Calculated properties

Crystal; Symmetry; System; Functional; Remark; Result
ordered Hf0.5Zr0.5O2; Pc; Si_Hf defect, an ordered alloy, in its lowest form at each charge; DD-r2SCAN; not checked against measurements; "transition level ε(+1/0) measured from the VBM 1.46 eV; shift per unit pressure of the (+1/0) defect level measured from the valence band edge, ET − EV 6 meV/GPa; d(EC − ET)/dp, +1/0 level 8 meV/GPa"
transfer of one hydrogen atom from adsorbed Mo(NH3)Cl3 to the Mo/N-terminated β-Mo2N(001) surface to leave adsorbed Mo(NH2)Cl3; -; -; r2SCAN+rVV10//rev-vdW-DF2; "this method puts whole depositions too far uphill; may include the slab's own magnetism"; reaction energy for separately adsorbed reactants and products -0.99 eV
TiN (100), bare; -; "reaction [CH3O]* + HfCl4 → Cl* + [CH3O]HfCl3 at a full inhibitor layer of trimethoxy(propyl)silane (bound by Si(nPr)(OMe)3 → SiC5H13O2* + CH3O*; 1.7 per nm²), 1.78 nm² cell"; rev-vdW-DF2//r2SCAN+rVV10; "not checked against measurements; in the adsorbed product the ligand only bridges to the surface"; reaction energy with the products still adsorbed, referenced to the separated reactants -1.47 eV
free-standing (101) slab of polar orthorhombic (Pca21) ZrO2 with 8 cation layers; -; polar axis c, with 2 × (F⁻ added on the positive face and O replaced by F on the negative face) per 37 Å² cell; PBEsol on r2SCAN+rVV10 geometries; "not checked against measurements; includes the effect of the field from its faces' net charge"; "area-normalized excess energy ΔE/2A (average of both faces, relative to the crystal and free HF and H2O at 0 K) 0.561 J/m2; formation energy relative to bulk monoclinic P21/c and gas-phase HF and H2O at 0 K 214.7 meV per cation; energy change ΔE on adding charges to the faces of the bare film by uptake of HF and loss of H2O (per pair, negative when favoured) -2.829 eV"